r2SCAN+rVV10 with HSE06 band edges run on tetragonal InAlSb2 [No. 122], antisite In on the Al sublattice (In_Al), optimal growth conditions for forming the defect finished: formation energy with the Fermi level at midgap = 0.04 eV
r2SCAN+rVV10 with HSE06 band edges run on SrMg2Bi2 [P-3m1], Bi vacancy, in the growth that favours it most finished: formation energy with the Fermi level at midgap = 1.76 eV
r2SCAN with HSE06 band edges run on Y3ScO6 [Cmc21], O vacancy, site 8b at 0.16 0.01 0.27, in the growth that favours it most finished: formation energy with the Fermi level at midgap = -1.84 eV
r2SCAN with HSE06 band edges run on M-yttrium orthotantalate, H at an interstitial site (H_i), optimal growth conditions for forming the defect finished: formation energy with the Fermi level at midgap = 0.88 eV
r2SCAN+rVV10 with HSE06 band edges run on 2H-MoSeS [P63mc], Mn on Mo's site, in the growth that favours it most finished: formation energy with the Fermi level at midgap = 1.60 eV
r2SCAN+rVV10 with HSE06 band edges run on trigonal Mg2In2Se5 [No. 164], antisite Se on the In sublattice (Se_In), optimal growth conditions for forming the defect finished: formation energy with the Fermi level at midgap = 1.47 eV
r2SCAN with HSE06 band edges run on tetragonal Ba3Y2O6 [No. 139], N on the O site (N_O), lattice site 4e (0, 0, 0.3), growth environment where the defect forms most readily (remark: further charges may be stable) finished: formation energy with the Fermi level at midgap = 1.59 eV
r2SCAN+rVV10 with HSE06 band edges run on AgInTeSe [Cc], Mg on In's site, in the growth that favours it most finished: formation energy with the Fermi level at midgap = 0.80 eV
r2SCAN+rVV10 with HSE06 band edges run on Cd3ZnTe4 [I-42m], Cd vacancy, site 2a at 0 0 0, in the growth that favours it most finished: formation energy with the Fermi level at midgap = 0.96 eV
r2SCAN+rVV10 with HSE06 band edges run on ScPSe3S [P-1], F on S's site, in the growth that favours it most finished: formation energy with the Fermi level at midgap = 1.40 eV
r2SCAN with HSE06 band edges run on BaMgAsF [P4/nmm], O on As's site, in the growth that favours it most finished: formation energy with the Fermi level at midgap = 1.01 eV
r2SCAN with HSE06 band edges run on MgZnO2 [Pmc21], Mg vacancy, in the growth that favours it most finished: formation energy with the Fermi level at midgap = 3.62 eV